KMgTeCl (P21/c); HSE06; calculated E_gap: 3.74 eV
Ni2Cu2Be3Si (Pn-3m), hydrogen interstitial (H(i)); r2SCAN; interstitial hydrogen binding energy: -0.81 eV; ΔV on adding one H atom: 3.3 Å³; change in total magnetic moment of the cell on adding one H atom: 0.00 μB
Mn2SnO6 (P-31m); r2SCAN; bulk modulus K: 230 GPa
ZnBeS2 (Pna21); DD-RSH-CAM with spin-orbit coupling; calculated DD-RSH-CAM direct–fundamental gap difference E_g,dir − E_g: 0.09 eV
NbOF3 (Cmcm), (100) surface plane; r2SCAN+rVV10; ionization potential (IP): 9.99 eV
D019 Fe3Sn (P63/mmc), (11-20) surface; r2SCAN; work function: 4.15 eV
Sc2HfTiIr4 (Pmm2); r2SCAN; D_calc: 13.25 g/cm^3; E_compound − E_competing phases: 199 meV per atom; atomization energy per atom: 6.82 eV per atom; D(E_F): 0.72 per eV per atom
KCu2BS3 (Pnma); HSE06+D3; calculated smallest direct gap: 2.83 eV; D_calc: 3.59 g/cm^3; E_compound − E_competing phases: 51 meV per atom
RbCuSe (P63/mmc); HSE06; enthalpy of formation: -0.81 eV per atom
La5Sc3Ti3O18 (P-1); r2SCAN; D_calc: 5.57 g/cm^3; E_compound − E_competing phases: 29 meV per atom; atomization energy per atom: 7.04 eV per atom
Sr3SiO (Pnma); r2SCAN+rVV10; bulk modulus K: 52 GPa
Co20TaSe42 (R-3); r2SCAN+rVV10; D_calc: 6.81 g/cm^3; E_compound − E_competing phases: 59 meV per atom; atomization energy per atom: 3.85 eV per atom; D(E_F): 0.50 per eV per atom